First-principles data

1. Ba2PdAgSb2 (P-6m2): r²SCAN+rVV10 electrons per atom (filled shells, Ba 5p) 6.0, band centre from the Fermi level (filled shells, Ba 5p) -13.33 eV, electrons per atom (filled shells, Pd 4d) 9.5, band centre from the Fermi level (filled shells, Pd 4d) -2.33 eV, electrons per atom (filled shells, Ag 4d) 9.8, band centre from the Fermi level (filled shells, Ag 4d) -4.77 eV
2. SnSbTe2 (P4/mmm): r²SCAN+rVV10 states at the Fermi level per eV per atom of its element (Sn 5s) 0.054, states at the Fermi level per eV per atom of its element (Sn 5p) 0.39, states at the Fermi level per eV per atom of its element (Sb 5s) 0.023, states at the Fermi level per eV per atom of its element (Sb 5p) 1.22, states at the Fermi level per eV per atom of its element (Te 5s) 0.075, states at the Fermi level per eV per atom of its element (Te 5p) 0.21
3. Al4CoPr (Pmma): DFT-r2SCAN absorption of a small sphere in water (400 to 700 nm) 11 μm²/μm³, absorption of a small sphere in water (700 to 1350 nm) 3.1 μm²/μm³
4. Li3FeCuH6 (R-3m): DFT-r2SCAN electron effective mass 0.77 electron masses
5. ZnSrBaS3 (Pnma): r²SCAN+rVV10 elastic constant (C11) 91.8 GPa, elastic constant (C12) 34.9 GPa, elastic constant (C13) 37.3 GPa, elastic constant (C22) 96.5 GPa, elastic constant (C23) 24.7 GPa, elastic constant (C33) 95.5 GPa
6. YTe2Se (Cmcm): DFT-HSE06 calculated band gap with spin-orbit coupling 0.00 eV
7. Ga2Rh2Mg (P4/mbm): DFT-r2SCAN field gradient Vzz (Ga) -5.28 ×10²¹ V/m², field gradient's asymmetry (Ga) 0.19, quadrupole coupling size (Ga) 21.9 MHz, highest NQR line (Ga) 11.0 MHz
8. Pt2BaP3 (P21/c): DFT-r2SCAN hole mass (along b) 0.34 m_e, hole mass (at 8° from [101]) 0.46 m_e, hole mass (at 12° from [10−1]) 1.1 m_e
9. Ga3CuNd (I4mm): DFT-r2SCAN electrons per atom (filled shells, Ga 4p) 2.2, band centre from the Fermi level (filled shells, Ga 4p) -3.31 eV
10. Tl2LiAsBr6 (R-3): r²SCAN+rVV10 shifted to the HSE06 gap onset of direct absorption at 1 per μm 3.54 eV, calculated onset above band gap 0.32 eV, onset of direct absorption at 10 per μm 3.57 eV, direct absorption at 589 nm 0.00 per μm, efficiency of an ideal solar cell 0.5 μm thick by direct absorption 1.0 %
11. BeBiCsCl6 (P3): r²SCAN+rVV10 volume 30 Å³ per atom
12. Mg7Si2O14H6 phase A: DFT-r2SCAN calculated band gap 5.7 eV
13. Rb3Ag2PuCl9 (C2/m): r²SCAN+U magnetisation 0.10 T, spin polarisation at Fermi level 85 %
14. Ga3PtBa3 (C2/m): DFT-r2SCAN electrons per atom (filled shells, Ga 4p) 2.6, band centre from the Fermi level (filled shells, Ga 4p) -1.78 eV
15. VCo2Se4 (C2/m): DFT-r2SCAN plasma frequency 2.22 eV, rms Fermi velocity 3.03 ×10⁵ m/s, resistivity times mean free path 33.9 ×10⁻¹⁶ Ω m², lowest plasma frequency 1.49 eV, highest plasma frequency 2.63 eV, resistivity times mean free path along best axis 25.0 ×10⁻¹⁶ Ω m²
16. Sc6Ru2Bi (Immm): DFT-r2SCAN plasma frequency 1.62 eV, rms Fermi velocity 1.53 ×10⁵ m/s, resistivity times mean free path 32.4 ×10⁻¹⁶ Ω m², lowest plasma frequency 1.49 eV, highest plasma frequency 1.85 eV, resistivity times mean free path along best axis 28.6 ×10⁻¹⁶ Ω m²
17. BeZr2As (P21/m): DFT-r2SCAN field gradient Vzz (Be) 0.29 ×10²¹ V/m², field gradient's asymmetry (Be) 0.91, quadrupole coupling size (Be) 0.372 MHz, highest NQR line (Be) 0.210 MHz, field gradient Vzz (As) -2.47 ×10²¹ V/m², field gradient's asymmetry (As) 0.19
18. EuK4P2S8 (Ibam): r²SCAN+rVV10 elastic constant (C44) 16.1 GPa, elastic constant (C55) 19.7 GPa, elastic constant (C66) 10.1 GPa
19. V2UO6 (P-31m): r²SCAN+U magnetisation 0.45 T
20. RhNi2Te3 (P21/m): r²SCAN+rVV10 magnetic moment 0.0 μB per atom
21. Sr2Ca6IrPd (Fm-3m): DFT-r2SCAN plasma frequency 3.27 eV, rms Fermi velocity 4.76 ×10⁵ m/s, resistivity times mean free path 22.8 ×10⁻¹⁶ Ω m²
22. Sr2Cu7 (R-3m): DFT-r2SCAN electrons per atom (filled shells, Cu 3d) 9.8, band centre from the Fermi level (filled shells, Cu 3d) -3.09 eV
23. C16H15FN4O (P-1): r²SCAN+rVV10 formation energy -0.2 eV per atom
24. C10H32CuN2O14P4 (P-1): r²SCAN+rVV10 distance to the next valence band of its spin 0.41 eV, distance to the valence top of the other spin 0.10 eV
25. VAsP (C2/m): DFT-r2SCAN resistivity times mean free path along worst axis 114 ×10⁻¹⁶ Ω m²
26. CdPH (Ama2): DFT-r2SCAN electron density of states mass 0.19 m_e, effective density of conduction states at 300 K 2.1e+18 per cm³, distance to the next conduction band 1.86 eV, hole mass 0.33 m_e, hole density of states mass 0.52 m_e, effective density of valence states at 300 K 9.5e+18 per cm³
27. PuBeKSe3 (P21/m): r²SCAN+rVV10 volume 28 Å³ per atom
28. GaBiK2I6 (R3): r²SCAN+rVV10 energy above hull 78 meV/atom, cohesive energy 2.53 eV/atom, density 4.29 g/cm³, formation energy with spin-orbit coupling -0.882 eV/atom
29. V4TiS8 (P63/mmc): DFT-r2SCAN mean Bader charge (Ti) 1.75 e, mean Bader charge (V) 1.42 e, mean Bader charge (S) -0.93 e
30. C14H12O4 (P-1): DFT-HSE06 calculated least direct gap 3.44 eV, calculated band gap with spin-orbit coupling 3.44 eV
31. Tc2N (P63/mmc): DFT-r2SCAN formation energy -0.2 eV per atom
32. Pd3YP2 (C2/m): DFT-r2SCAN plasma frequency 2.22 eV, rms Fermi velocity 3.03 ×10⁵ m/s, resistivity times mean free path 33.5 ×10⁻¹⁶ Ω m², lowest plasma frequency 1.79 eV, highest plasma frequency 2.55 eV, resistivity times mean free path along best axis 28.0 ×10⁻¹⁶ Ω m²